- TaYN2O (space group Ima2): GGA-PBEsol atomic volume 12.2 Å³/atom
- pyrochlore bismuth stannate, uniaxial [110] strain of +1%: GGA-PBEsol atomic volume 13.7 Å³/atom
- Ga2Te5 (space group Cmc21): HSE06+D3 atomic volume 32.7 Å³/atom
- CaCsClBr2 (space group Cmcm): DFT-LDA atomic volume 31.4 Å³/atom